Computed values

DFT (r2SCAN) run on O vacancy near the Si(001)/SiO2 boundary (model no. 2), 3.9 Å from interface 1 in a-SiO2, coordinated by 2 Si (remark: one site in one model; shallow levels aren't counted) finished: single stable charge state over the full range of EF in the Si gap = 0.00 e
DFT (r2SCAN) run on an N vacancy with added F near the interface of Si3N4 on Si(001), 0.1 Å into the Si from interface 1 (remark: one site in one model; shallow levels aren't counted) finished: single stable charge state over the full range of EF in the Si gap = 0.00 e
DFT (r2SCAN) run on a Si dangling bond (backed by two Si and one O) with P in place of the Si near the interface of HfO2/SiO2 on Si(001), 0.5 Å into the Si from interface 4, the lower (001) face of Si against SiO2 (remark: one site in one model; shallow levels aren't counted) finished: single stable charge state over the full range of EF in the Si gap = 0.00 e
HISS run on oxygen vacancy (V_O) in the vicinity of the Si2N2O/Si(001) interface, 0.1 Å into the Si from interface 2, Si coordination 2 (remark: one site in one model; shallow levels aren't counted) finished: single stable charge state over the full range of EF in the Si gap = 0.00 e
TASK run on O vacancy near the interface of a Hf0.5Zr0.5O2 and SiO2 bilayer on Si(001), Hf0.5Zr0.5O2 outermost, 1.8 Å into the amorphous Hf0.5Zr0.5O2 from interface 3, the second interface of SiO2 with Hf0.5Zr0.5O2, at a site bonded to 1 Hf + 1 Si (remark: one site in one model; shallow levels aren't counted) finished: single stable charge state over the full range of EF in the Si gap = 0.00 e
HISS run on Si dangling bond (backed by two Si and one O) with added O near the interface of HfO2 on Si(001), 0.5 Å into the silicon from its upper (001) interface with HfO2 (interface 1) (remark: one site in one model; shallow levels aren't counted; a lower structure may be missing; the passivant also bonds to other atoms) finished: single stable charge state over the full range of EF in the Si gap = -1 e
hybrid DFT (HSE06) run on oxygen vacancy (V_O) in the vicinity of the Si4O5N2/Si(001) interface, 0.6 Å from interface 1 in a-Si4O5N2, coordinated by 2 Si (remark: one site in one model; shallow levels aren't counted) finished: single stable charge state over the full range of EF in the Si gap = 0.00 e
hybrid DFT (HSE06) run on Si dangling bond (Si_3≡Si•) with added H near the Al2O3/Si(001) interface, depth 0.6 Å in the Si, lower (001) face against Al2O3, interface 2 (remark: one site in one model; shallow levels aren't counted; a lower structure may be missing) finished: single stable charge state over the full range of EF in the Si gap = 0.00 e